Ba₈SSb₅ (I4̄, No. 82)
functional: r²SCAN+rVV10
number of electrons in occupied 3p states per S atom: 5.4
centroid of the occupied S 3p PDOS (E_F = 0): -2.36 eV

Ga₃IrNi₄Y₂ (P4̄m2, No. 115)
functional: DFT (r2SCAN)
number of electrons in occupied 4s states per Ga atom: 1.2
centroid of the occupied Ga 4s PDOS (E_F = 0): -7.20 eV
number of electrons in occupied 4p states per Ga atom: 2.5
centroid of the occupied Ga 4p PDOS (E_F = 0): -3.14 eV

AlIrMnTa (F4̄3m, No. 216)
functional: DFT (r2SCAN)
number of electrons in occupied 3p states per Al atom: 2.4
DOS-weighted average of E − E_VBM over occupied Al 3p states: -4.06 eV

Br₇GaSe (Pc, No. 7)
functional: r²SCAN+rVV10
number of electrons in occupied 4s states per Ga atom: 1.0
DOS-weighted average of E − E_VBM over occupied Ga 4s states: -7.00 eV
number of electrons in occupied 4p states per Ga atom: 1.6
number of electrons in occupied 4p states per Se atom: 3.3
number of electrons in occupied 4p states per Br atom: 5.2
DOS-weighted average of E − E_VBM over occupied Br 4p states: -1.40 eV